{"formula": "substitutional Hf on an In site with added H near the amorphous Al2O3/amorphous In3GaZn2O8 interface", "case": "depth in a-In3GaZn2O8 = 2.4 Å, relative to interface 1", "xc": "DFT-r2SCAN", "remark": "one site in one model; shallow levels aren't counted", "stable defect charge from VBM to CBM of amorphous In3GaZn2O8 [e]": 2}
{"formula": "oxygen-vacancy–fluorine complex near the interface of an amorphous HfO2 film on amorphous In3GaZn2O8", "case": "depth in a-HfO2 = 0.0 Å, relative to interface 2", "xc": "DFT-r2SCAN", "remark": "one site in one model; shallow levels aren't counted", "stable defect charge from VBM to CBM of amorphous In3GaZn2O8 [e]": 1}